Simulation summary

At the r2SCAN+rVV10 level, initially bare Si(111), with adatoms and rest atoms (2×2), after adsorbing 7.8 Br per nm² (1.53 nm² cell) (remark: a rebuilt layer, which a real surface needn't reach) shows a Bader charge state (average net charge) of newly added Br attached to 1 Si of -0.67 e and a mean Br-Si bond distance for added Br coordinated to 1 Si of 2.226 angstrom.
According to HSE06 on r2SCAN geometries, a Zn atom (bonded to 4 O; 3.96 Å from the defect) at an O vacancy (charge +2; the missing O was bonded to 3 In and 1 Zn; nearest metals In at 2.3 Å, In at 2.4 Å, In at 2.7 Å, Zn at 2.8 Å and Zn at 3.2 Å) in amorphous oxide of In and Zn in the atomic ratio 1:5 (remark: such values missed their lab check; a learned potential made the glass) has a nuclear quadrupole coupling constant C_Q of ⁶⁷Zn of 42.5 MHz.
According to DFT (r2SCAN), a Ge–Al defect pair (Ge_Y–Al_Y) in cubic yttrium sesquioxide [Ia-3] (charge +1, on the Y site with 6 O at 2.28 Å and the Y site with 6 O at 2.25 to 2.33 Å, atom: Ge with 4 O at 1.78 to 1.83 Å, part of the defect) has a QTAIM atomic charge of Ge in the ground state of 2.39 e.
At the rev-vdW-DF2 level, CHCC(O)CHCHCC* on Rh(100) (remark: this method missed its lab check) shows a formation energy referenced to gas-phase CH4, H2O and H2 of 7.38 eV.